1. OCH3-functionalized α-cristobalite SiO2(101) (4.9 groups/nm²), C atom (in CH3; bonded to 3 H, and to C of the surface) of reacted AlMe3 (split into C2H6Al (on O) and C2H6 (with CH3 from the slab, with no bond to the surface)), adsorbate coverage of 0.61 per nm²: HSE06 ΔSCF on r2SCAN+rVV10 geometries (remark: not checked against measurements; other products may be lower) shift in C 1s binding energy from that of C bonded to 3 H and Al in gaseous trimethylaluminum (TMA) -0.33 eV
2. hydroxylated (-111) surface of monoclinic ZrO2 with 4.5 bridging OH groups per nm², C atom (bonded to 3 F and C) of intact adsorbed CF3COOH, adsorbate coverage of 0.75 per nm²: r2SCAN ΔSCF on r2SCAN+rVV10 geometries (remark: not checked against measurements; at best metastable, as a reacted form is lower; a bond of the surface opens) ΔBE(C 1s) vs. C bonded to 3 F and C in CF3COOH(g) -2.35 eV, ΔBE_initial-state(C 1s) vs. C bonded to 3 F and C in CF3COOH(g) -0.92 eV, ΔBE_final-state(C 1s) vs. C bonded to 3 F and C in CF3COOH(g) -1.43 eV
3. hydroxyl-covered (0001) face of alpha-Al2O3 bearing 15.3 bridged OH groups per square nanometre, C atom (in C8H17Cu2N2; bonded to 3 H and C; C-C 1.53 Å; one of 4 alike) of the adsorbed product of the step O-H* + [Cu(iPr-amd)]2 → O-Cu2(iPr-amd)* + HiPr-amd (iPr-amd = N,N'-diisopropylacetamidinato), adsorbate coverage of 0.73 per nm²: r2SCAN ΔSCF on r2SCAN+rVV10 geometries (remark: not checked against measurements; the product may have lower forms) core-level C 1s binding-energy shift (relative to C bonded to 3 H and C in gaseous [Cu(iPr-amd)]2, C-C 1.53 Å) -0.62 eV, initial-state part of the C 1s shift (relative to C bonded to 3 H and C in gaseous [Cu(iPr-amd)]2, C-C 1.53 Å) -0.01 eV, final-state (screening) part of the C 1s shift (relative to C bonded to 3 H and C in gaseous [Cu(iPr-amd)]2, C-C 1.53 Å) -0.61 eV
4. pristine (-111) facet of m-HfO2, C atom (in C2H6N; bonded to 3 H and N; one of 4 alike) of the adsorbed product of the step Hf(NMe2)3* → Hf(NMe2)2* + NMe2* (earlier: Hf(NMe2)4 dissociates at its bond to NMe2), adsorbate coverage of 0.76 per nm²: PBEsol ΔSCF on r2SCAN+rVV10 geometries (remark: not checked against measurements; the product may have lower forms) core-level C 1s binding-energy shift relative to C bonded to 3 H and N in gaseous Hf(NMe2)4, a mean over 8 such atoms -0.72 eV